DFT results

crystal & symmetry & method & remark & result \\
\hline
rhombohedral Br2 C1 La2 & R$\bar{3}$m & r2SCAN+rVV10 & - & volume per atom 28.1 Å^3/atom \\
triclinic Cs2 Hg3 S8 Sn2 & P$\bar{1}$ & r2SCAN+rVV10 & - & electron density-of-states effective mass 0.34 m_e; effective density of states at the conduction band edge at 300 K 5.1e+18 cm^-3; energy of the next conduction band above the lowest one 0.60 eV; effective mass of holes 1.6 m_e; DOS effective mass m*$_{DOS}$ (holes) 2.3 m_e; N$_{v}$ at 300 K 8.8e+19 cm^-3 \\
LaMnSi2 & Cmcm & r²SCAN & - & N_5d(E$_{F}$) of La in states/(eV·La atom) 0.35; N_4f(E$_{F}$) of La in states/(eV·La atom) 0.090; N_3d(E$_{F}$) of Mn in states/(eV·Mn atom) 0.53; N_3p(E$_{F}$) of Si in states/(eV·Si atom) 0.15 \\
Ni9Ge2Sb & P4/mmm & r²SCAN & metallic, and in good metals electrons carry most of the heat & B/G 2.23; speed of sound (longitudinal) 5.86 km/s; transverse wave speed c$_{T}$ 3.11 km/s; v$_{m}$ 3.47 km/s; characteristic Debye temperature Θ 458 K; theoretical minimum κ$_{L}$ 1.3 W m⁻¹ K⁻¹ \\
Ba3Ca3Ag4 & Amm2 & r²SCAN & - & interband contribution to ε$_{2}$ at 0.5 eV 75; interband contribution to ε$_{2}$ at 0.75 eV 46; interband contribution to ε$_{2}$ at 1 eV 32; interband contribution to ε$_{2}$ at 1.25 eV 22; interband contribution to ε$_{2}$ at 1.5 eV 15; interband contribution to ε$_{2}$ at 2 eV 7.7 \\
antiperovskite Y$_{3}$InC & - & r²SCAN & - & V$_{zz}$(Y) -21.8 ×10²¹ V/m²; EFG asymmetry parameter η at the Y site 0.00; V$_{zz}$(In) 0.00 ×10²¹ V/m²; V$_{zz}$(C) 0.00 ×10²¹ V/m² \\
Ba2YCu2F11 & P32 & r²SCAN & - & volume per atom 14.5 Å^3/atom \\
monoclinic Ga5 Pt11 & P2/m & r²SCAN & - & average QTAIM charge of Pt -0.44 e; average QTAIM charge of Ga 0.96 e \\
TaPd8Zn2 & C2/m & r²SCAN & - & V$_{zz}$(Ta) -2.46 ×10²¹ V/m²; EFG asymmetry parameter η at the Ta site 0.78; modulus of the tantalum nuclear quadrupole coupling e²Qq/h 189 MHz; highest NQR transition frequency for Ta 37.8 MHz; V$_{zz}$(Zn) -1.85 ×10²¹ V/m²; EFG asymmetry parameter η at the Zn site 0.28 \\
monoclinic Rb2 Se3 Te2 & C2/m & r2SCAN+rVV10 & - & per-atom electron population of the occupied Se(4p) states 4.7; occupied Se 4p band center relative to the Fermi level -2.48 eV \\
orthorhombic Hf1 N6 Sr7 & Pbcn & r²SCAN & - & enthalpy of formation -0.96 eV/atom \\
trigonal Al1 Bi1 O6 Sb1 & P$\bar{3}$1c & r²SCAN & - & V$_{zz}$(Bi) -7.35 ×10²¹ V/m²; EFG asymmetry parameter η at the Bi site 0.00; modulus of the bismuth nuclear quadrupole coupling e²Qq/h 75.0 MHz; highest NQR transition frequency for Bi 12.5 MHz; V$_{zz}$(Al) 0.65 ×10²¹ V/m²; EFG asymmetry parameter η at the Al site 0.00 \\
monoclinic Ag3 Ca3 Mg1 & C2/m & r²SCAN & - & Drude plasma energy ħΩ_p 3.94 eV; √⟨v_F²⟩ 5.48 ×10⁵ m/s; resistivity–mean free path product (ρλ) 19.0 ×10⁻¹⁶ Ω m²; smallest principal plasma frequency 3.55 eV; maximum Drude plasma frequency 4.20 eV; product of resistivity and electron mean free path along the most favourable axis 17.8 ×10⁻¹⁶ Ω m² \\
orthorhombic Hf1 Pd1 Sb1 & Pnma & r²SCAN & - & Drude plasma energy ħΩ_p 2.55 eV; √⟨v_F²⟩ 3.97 ×10⁵ m/s; resistivity–mean free path product (ρλ) 31.9 ×10⁻¹⁶ Ω m²; smallest principal plasma frequency 1.95 eV; maximum Drude plasma frequency 3.03 eV; product of resistivity and electron mean free path along the most favourable axis 23.0 ×10⁻¹⁶ Ω m² \\
Cs3U2NpS9 & P-3m1 & r2SCAN+rVV10 & - & electron density-of-states effective mass 20 m_e; effective density of states at the conduction band edge at 300 K 2.3e+21 cm^-3; splitting between the lowest CB and the next like-spin CB 0.00 eV; exchange splitting between the conduction band minima of the two spin channels 0.02 eV; effective mass of holes 1.2 m_e; DOS effective mass m*$_{DOS}$ (holes) 0.72 m_e \\
rhombohedral Ra1 Sr1 Te2 & R$\bar{3}$m & r2SCAN shifted to the HSE06 gap + spin-orbit coupling & - & calculated E$_{onset}$ − E$_{g}$ 0.52 eV; direct optical absorption onset E$_{onset}$ at 10 μm⁻¹ 3.24 eV; direct-transition absorption coefficient α(589 nm) 0.00 per μm; ideal solar cell efficiency η (thickness L = 0.5 μm, direct absorption) 6.7 % \\